Simulation summary

H3PO4-induced Si–O bond rupture in aqueous solution for the borosilicate glass model Si(OH)3-OB(OH)2 (3 additional explicit water molecules, 1 M etchant, associative mechanism) was studied in r2SCAN-D4/SMD//B3LYP-D4 (remark: this method missed its lab check; the change with temperature is unreliable), where its log10 of the per-bond transition state theory rate in s⁻¹ at 80 °C in 1 M etchant equals 3.5 and its log10 of the per-bond transition state theory rate in s⁻¹ at 160 °C in 1 M etchant equals 3.1.